hydroxylated (001) face of monoclinic-phase HfO2 bearing 7.6 bridging OH groups per square nanometer, Hf atom (in C2H6HfN; bonded to N, and to 4 O of the surface) of the adsorbed product of the step O-H* + (O)2Hf(NMe2)2* → (O)3Hf(NMe2)* + HNMe2 (earlier: Hf(NMe2)4 binds at O-H and loses NMe2 as HNMe2, then the grafted group loses NMe2 as HNMe2 to another O-H), coverage 0.95 per nm² by r²SCAN on r²SCAN+rVV10 geometries (remark: the product may have lower forms) -> Bader effective charge of hafnium in the ground state 2.48 e, Bader charge on Hf in the core-hole state, including the charge of the hole 2.58 e, gain in QTAIM electron population of the adsorbate due to the core hole (exaggerates the charge transfer) 0.58
α-quartz silicon dioxide (No. 154), Li(i)–Hf(Si) center, charge +1, atom: Hf with 4 O at 1.90 to 1.97 Å, part of the defect by DFT-r2SCAN -> ground-state partial charge on hafnium from Bader analysis 2.59 e
Al3Ru2 (No. 139), Hf(Ru) by DFT-r2SCAN -> net Bader charge of hafnium 1.08 e, magnetic moment on the Hf atom 0 Bohr magnetons, V_rel 10.9 Å³, shortest Hf-Ru interatomic distance 2.62 Å, shortest Hf-Al interatomic distance 2.76 Å